monoclinic FeMnO6Si2 (C2/c) was studied in r2SCAN+U, where its vibrational contribution to the free energy at 50 K equals 85 meV/atom, its vibrational contribution to the free energy at 100 K equals 84 meV/atom, its vibrational contribution to the free energy at 200 K equals 76 meV/atom, its vibrational contribution to the free energy at 298 K equals 62 meV/atom, its vibrational contribution to the free energy at 600 K equals -14 meV/atom and its vibrational contribution to the free energy at 1000 K equals -167 meV/atom.
Within r2SCAN, delafossite AgRhO2 (R-3m) is found to have a vibrational contribution to the free energy at 50 K of 64 meV/atom, a vibrational contribution to the free energy at 100 K of 62 meV/atom, a vibrational contribution to the free energy at 200 K of 51 meV/atom, a vibrational contribution to the free energy at 298 K of 32 meV/atom, a vibrational contribution to the free energy at 600 K of -60 meV/atom and a vibrational contribution to the free energy at 1000 K of -238 meV/atom.
NiAs-type titanium monoantimonide (P6_3/mmc) was studied in r2SCAN, where its vibrational contribution to the free energy at 50 K equals 30 meV/atom, its vibrational contribution to the free energy at 100 K equals 26 meV/atom, its vibrational contribution to the free energy at 200 K equals 7 meV/atom, its vibrational contribution to the free energy at 298 K equals -23 meV/atom, its vibrational contribution to the free energy at 600 K equals -159 meV/atom and its vibrational contribution to the free energy at 1000 K equals -398 meV/atom.
cubic ThO2 (thorium oxide) (Fm-3m) was studied in r2SCAN, where its vibrational contribution to the free energy at 50 K equals 56 meV/atom, its vibrational contribution to the free energy at 100 K equals 54 meV/atom, its vibrational contribution to the free energy at 200 K equals 43 meV/atom, its vibrational contribution to the free energy at 298 K equals 24 meV/atom, its vibrational contribution to the free energy at 600 K equals -72 meV/atom and its vibrational contribution to the free energy at 1000 K equals -256 meV/atom.
triclinic HgMgSe2 (P1) was studied in r2SCAN+rVV10, where its vibrational contribution to the free energy at 50 K equals 24 meV/atom, its vibrational contribution to the free energy at 100 K equals 17 meV/atom, its vibrational contribution to the free energy at 200 K equals -11 meV/atom, its vibrational contribution to the free energy at 298 K equals -49 meV/atom, its vibrational contribution to the free energy at 600 K equals -211 meV/atom and its vibrational contribution to the free energy at 1000 K equals -484 meV/atom.
Within r2SCAN, orthorhombic La3Pd4Zn4 (Immm) is found to have a vibrational contribution to the free energy at 50 K of 19 meV/atom, a vibrational contribution to the free energy at 100 K of 12 meV/atom, a vibrational contribution to the free energy at 200 K of -16 meV/atom, a vibrational contribution to the free energy at 298 K of -56 meV/atom, a vibrational contribution to the free energy at 600 K of -223 meV/atom and a vibrational contribution to the free energy at 1000 K of -505 meV/atom.
orthorhombic As2O9Zr2 (Cmce) was studied in r2SCAN, where its vibrational contribution to the free energy at 50 K equals 74 meV/atom, its vibrational contribution to the free energy at 100 K equals 73 meV/atom, its vibrational contribution to the free energy at 200 K equals 64 meV/atom, its vibrational contribution to the free energy at 298 K equals 47 meV/atom, its vibrational contribution to the free energy at 600 K equals -37 meV/atom and its vibrational contribution to the free energy at 1000 K equals -203 meV/atom.
Within r2SCAN+rVV10, cubic Cs3SbSe3 (P2_13) is found to have a vibrational contribution to the free energy at 50 K of 13 meV/atom, a vibrational contribution to the free energy at 100 K of 2 meV/atom, a vibrational contribution to the free energy at 200 K of -35 meV/atom, a vibrational contribution to the free energy at 298 K of -85 meV/atom, a vibrational contribution to the free energy at 600 K of -280 meV/atom and a vibrational contribution to the free energy at 1000 K of -599 meV/atom.
InLiO6Si2 clinopyroxene was studied in r2SCAN, where its vibrational contribution to the free energy at 50 K equals 89 meV/atom, its vibrational contribution to the free energy at 100 K equals 88 meV/atom, its vibrational contribution to the free energy at 200 K equals 81 meV/atom, its vibrational contribution to the free energy at 298 K equals 69 meV/atom, its vibrational contribution to the free energy at 600 K equals -2 meV/atom and its vibrational contribution to the free energy at 1000 K equals -147 meV/atom.
Within r2SCAN, Heusler GaNbNi2 is found to have a vibrational contribution to the free energy at 50 K of 27 meV/atom, a vibrational contribution to the free energy at 100 K of 23 meV/atom, a vibrational contribution to the free energy at 200 K of 1 meV/atom, a vibrational contribution to the free energy at 298 K of -31 meV/atom, a vibrational contribution to the free energy at 600 K of -174 meV/atom and a vibrational contribution to the free energy at 1000 K of -424 meV/atom.
Within r2SCAN+U, monoclinic Ag2CuFeO4 (P2/m) is found to have a vibrational contribution to the free energy at 50 K of 57 meV/atom, a vibrational contribution to the free energy at 100 K of 55 meV/atom, a vibrational contribution to the free energy at 200 K of 44 meV/atom, a vibrational contribution to the free energy at 298 K of 24 meV/atom, a vibrational contribution to the free energy at 600 K of -73 meV/atom and a vibrational contribution to the free energy at 1000 K of -259 meV/atom.
rhombohedral Cr2AlC (chromium aluminum carbide) (R3m) was studied in r2SCAN, where its vibrational contribution to the free energy at 50 K equals 67 meV/atom, its vibrational contribution to the free energy at 100 K equals 66 meV/atom, its vibrational contribution to the free energy at 200 K equals 59 meV/atom, its vibrational contribution to the free energy at 298 K equals 45 meV/atom, its vibrational contribution to the free energy at 600 K equals -35 meV/atom and its vibrational contribution to the free energy at 1000 K equals -197 meV/atom.
Within r2SCAN, Ga4SnO7 (Pmn21) is found to have a vibrational contribution to the free energy at 50 K of 67 meV/atom, a vibrational contribution to the free energy at 100 K of 65 meV/atom, a vibrational contribution to the free energy at 200 K of 53 meV/atom, a vibrational contribution to the free energy at 298 K of 35 meV/atom, a vibrational contribution to the free energy at 600 K of -58 meV/atom and a vibrational contribution to the free energy at 1000 K of -236 meV/atom.
Within r2SCAN, CaScS2F (P4/nmm) is found to have a vibrational contribution to the free energy at 50 K of 42 meV/atom, a vibrational contribution to the free energy at 100 K of 40 meV/atom, a vibrational contribution to the free energy at 200 K of 28 meV/atom, a vibrational contribution to the free energy at 298 K of 5 meV/atom, a vibrational contribution to the free energy at 600 K of -105 meV/atom and a vibrational contribution to the free energy at 1000 K of -309 meV/atom.
Within r2SCAN+rVV10, BaAu2SnS4 (C2221) is found to have a vibrational contribution to the free energy at 50 K of 30 meV/atom, a vibrational contribution to the free energy at 100 K of 24 meV/atom, a vibrational contribution to the free energy at 200 K of 0.0 meV/atom, a vibrational contribution to the free energy at 298 K of -35 meV/atom, a vibrational contribution to the free energy at 600 K of -183 meV/atom and a vibrational contribution to the free energy at 1000 K of -439 meV/atom.
AgGaTeSe (I212121) was studied in r2SCAN+rVV10, where its vibrational contribution to the free energy at 50 K equals 22 meV/atom, its vibrational contribution to the free energy at 100 K equals 14 meV/atom, its vibrational contribution to the free energy at 200 K equals -14 meV/atom, its vibrational contribution to the free energy at 298 K equals -53 meV/atom, its vibrational contribution to the free energy at 600 K equals -218 meV/atom and its vibrational contribution to the free energy at 1000 K equals -495 meV/atom.
Within r2SCAN+U, triclinic NiO3V (P-1) is found to have a vibrational contribution to the free energy at 50 K of 71 meV/atom, a vibrational contribution to the free energy at 100 K of 70 meV/atom, a vibrational contribution to the free energy at 200 K of 64 meV/atom, a vibrational contribution to the free energy at 298 K of 50 meV/atom, a vibrational contribution to the free energy at 600 K of -26 meV/atom and a vibrational contribution to the free energy at 1000 K of -182 meV/atom.
Within r2SCAN+rVV10, cubic CdMg3Te4 (P-43m) is found to have a vibrational contribution to the free energy at 50 K of 26 meV/atom, a vibrational contribution to the free energy at 100 K of 19 meV/atom, a vibrational contribution to the free energy at 200 K of -7 meV/atom, a vibrational contribution to the free energy at 298 K of -43 meV/atom, a vibrational contribution to the free energy at 600 K of -198 meV/atom and a vibrational contribution to the free energy at 1000 K of -464 meV/atom.
trigonal As2Cd2Sr (P-3m1) was studied in r2SCAN+rVV10, where its vibrational contribution to the free energy at 50 K equals 21 meV/atom, its vibrational contribution to the free energy at 100 K equals 15 meV/atom, its vibrational contribution to the free energy at 200 K equals -11 meV/atom, its vibrational contribution to the free energy at 298 K equals -48 meV/atom, its vibrational contribution to the free energy at 600 K equals -207 meV/atom and its vibrational contribution to the free energy at 1000 K equals -478 meV/atom.
Within r2SCAN, orthorhombic Al3Pd5 (Pbam) is found to have a vibrational contribution to the free energy at 50 K of 33 meV/atom, a vibrational contribution to the free energy at 100 K of 30 meV/atom, a vibrational contribution to the free energy at 200 K of 12 meV/atom, a vibrational contribution to the free energy at 298 K of -17 meV/atom, a vibrational contribution to the free energy at 600 K of -147 meV/atom and a vibrational contribution to the free energy at 1000 K of -378 meV/atom.
Within r2SCAN+rVV10, BaCuAsS4 (I-4) is found to have a vibrational contribution to the free energy at 50 K of 34 meV/atom, a vibrational contribution to the free energy at 100 K of 29 meV/atom, a vibrational contribution to the free energy at 200 K of 8 meV/atom, a vibrational contribution to the free energy at 298 K of -23 meV/atom, a vibrational contribution to the free energy at 600 K of -161 meV/atom and a vibrational contribution to the free energy at 1000 K of -402 meV/atom.
Within r2SCAN+rVV10, tetragonal Cu2GeTe4Zn (I-42m) is found to have a vibrational contribution to the free energy at 50 K of 23 meV/atom, a vibrational contribution to the free energy at 100 K of 17 meV/atom, a vibrational contribution to the free energy at 200 K of -8 meV/atom, a vibrational contribution to the free energy at 298 K of -44 meV/atom, a vibrational contribution to the free energy at 600 K of -199 meV/atom and a vibrational contribution to the free energy at 1000 K of -465 meV/atom.
BaErCuSe3 (Cmcm) was studied in r2SCAN+rVV10, where its vibrational contribution to the free energy at 50 K equals 22 meV/atom, its vibrational contribution to the free energy at 100 K equals 16 meV/atom, its vibrational contribution to the free energy at 200 K equals -9 meV/atom, its vibrational contribution to the free energy at 298 K equals -46 meV/atom, its vibrational contribution to the free energy at 600 K equals -203 meV/atom and its vibrational contribution to the free energy at 1000 K equals -472 meV/atom.
rhombohedral boron monosulfide was studied in r2SCAN+rVV10, where its vibrational contribution to the free energy at 50 K equals 93 meV/atom, its vibrational contribution to the free energy at 100 K equals 93 meV/atom, its vibrational contribution to the free energy at 200 K equals 89 meV/atom, its vibrational contribution to the free energy at 298 K equals 79 meV/atom, its vibrational contribution to the free energy at 600 K equals 19 meV/atom and its vibrational contribution to the free energy at 1000 K equals -112 meV/atom.
Within r2SCAN, trigonal IrLaO6Pd (P-31c) is found to have a vibrational contribution to the free energy at 50 K of 63 meV/atom, a vibrational contribution to the free energy at 100 K of 61 meV/atom, a vibrational contribution to the free energy at 200 K of 50 meV/atom, a vibrational contribution to the free energy at 298 K of 32 meV/atom, a vibrational contribution to the free energy at 600 K of -61 meV/atom and a vibrational contribution to the free energy at 1000 K of -239 meV/atom.
rhombohedral BaO8S2V (R-3) was studied in r2SCAN+U, where its vibrational contribution to the free energy at 50 K equals 90 meV/atom, its vibrational contribution to the free energy at 100 K equals 88 meV/atom, its vibrational contribution to the free energy at 200 K equals 78 meV/atom, its vibrational contribution to the free energy at 298 K equals 62 meV/atom, its vibrational contribution to the free energy at 600 K equals -19 meV/atom and its vibrational contribution to the free energy at 1000 K equals -177 meV/atom.
hexagonal B2Co3Gd (P6/mmm) was studied in r2SCAN, where its vibrational contribution to the free energy at 50 K equals 56 meV/atom, its vibrational contribution to the free energy at 100 K equals 55 meV/atom, its vibrational contribution to the free energy at 200 K equals 44 meV/atom, its vibrational contribution to the free energy at 298 K equals 26 meV/atom, its vibrational contribution to the free energy at 600 K equals -70 meV/atom and its vibrational contribution to the free energy at 1000 K equals -253 meV/atom.
orthorhombic Ca3Mn2O7 (Cmc2_1) was studied in r2SCAN+U, where its vibrational contribution to the free energy at 50 K equals 66 meV/atom, its vibrational contribution to the free energy at 100 K equals 65 meV/atom, its vibrational contribution to the free energy at 200 K equals 58 meV/atom, its vibrational contribution to the free energy at 298 K equals 43 meV/atom, its vibrational contribution to the free energy at 600 K equals -39 meV/atom and its vibrational contribution to the free energy at 1000 K equals -203 meV/atom.
Within r2SCAN, orthorhombic Cr2MoSi6 (C222) is found to have a vibrational contribution to the free energy at 50 K of 59 meV/atom, a vibrational contribution to the free energy at 100 K of 58 meV/atom, a vibrational contribution to the free energy at 200 K of 51 meV/atom, a vibrational contribution to the free energy at 298 K of 37 meV/atom, a vibrational contribution to the free energy at 600 K of -47 meV/atom and a vibrational contribution to the free energy at 1000 K of -214 meV/atom.
monoclinic C8H4MnO4 (P2/c) was studied in r2SCAN+rVV10, where its vibrational contribution to the free energy at 50 K equals 174 meV/atom, its vibrational contribution to the free energy at 100 K equals 173 meV/atom, its vibrational contribution to the free energy at 200 K equals 167 meV/atom, its vibrational contribution to the free energy at 298 K equals 158 meV/atom, its vibrational contribution to the free energy at 600 K equals 106 meV/atom and its vibrational contribution to the free energy at 1000 K equals -3 meV/atom.
Within r2SCAN, DyNi4Cd (F-43m) is found to have a vibrational contribution to the free energy at 50 K of 30 meV/atom, a vibrational contribution to the free energy at 100 K of 26 meV/atom, a vibrational contribution to the free energy at 200 K of 8 meV/atom, a vibrational contribution to the free energy at 298 K of -22 meV/atom, a vibrational contribution to the free energy at 600 K of -156 meV/atom and a vibrational contribution to the free energy at 1000 K of -393 meV/atom.
Within r2SCAN, cubic Al3GaN4 (P-43m) is found to have a vibrational contribution to the free energy at 50 K of 94 meV/atom, a vibrational contribution to the free energy at 100 K of 93 meV/atom, a vibrational contribution to the free energy at 200 K of 89 meV/atom, a vibrational contribution to the free energy at 298 K of 81 meV/atom, a vibrational contribution to the free energy at 600 K of 23 meV/atom and a vibrational contribution to the free energy at 1000 K of -105 meV/atom.